Computed values

gaseous Ga(NH2)2, name: diamidogallium; B2GP-PLYP-D3(BJ)//ωB97X-D3(BJ) (remark: not checked against measurements); ionization energy without geometry relaxation: 7.84 eV; AIE: 6.59 eV; vertical first electron affinity: 0.98 eV; adiabatic EA: 1.41 eV; vertical detachment energy of the anion: 1.76 eV